First-principles data

Within optB88-vdW//rev-vdW-DF2, the reaction Ru(C2H5)Cp(CO)2* + O* → Ru(cyclo[CCHCHCHCH])(C2H5)(CO)2* + OH* on Ru(10-15) (remark: the same calculation in rev-vdW-DF2 missed its lab check) is found to have an activation barrier from the separately adsorbed reactants of 1.41 eV.
Within RPBE//rev-vdW-DF2, the reaction MoCl4* + B* → MoCl3* + BCl* on Mo(110) (remark: further bonds break past the saddle) is found to have an activation barrier from the separately adsorbed reactants of 0.92 eV.